First-principles data

At the PBEsol level, a Te_Br center in a sheet of LuOBr (25% Te) (remark: doubtful) shows a vacuum work function of 5.7 eV. According to r2SCAN+SOC, the (100) facet of BaAg2Sn2 in No. 139 (7.2 Å film) has a vacuum work function of 3.7 eV. According to PBEsol, the (101) surface of Y5PdIn4 in P4/mmm (6.9 Å film) has a vacuum work function of 3.6 eV. According to mBEEF, the (110) facet of TaCuZn2 in No. 99 (4.0 Å film) has a vacuum work function of 4.1 eV. At the r2SCAN+SOC level, the (11-20) facet of Ti2TaNbC3 in No. 160 (4.6 Å film) shows a vacuum work function of 3.5 eV. According to r2SCAN, the (10-10) facet of YRhIn in No. 189 (19.2 Å film) has a vacuum work function of 3.3 eV. At the HSE06 level, a neutral Se vacancy (site 3 of 4) in a sheet of Zr3TaSe8 (36-atom cell) (remark: doubtful) shows a vacuum work function of 4.9 eV. According to MGGAC, the (010) surface of SrAuIn in Pnma (9.5 Å film) has a vacuum work function of 3.4 eV.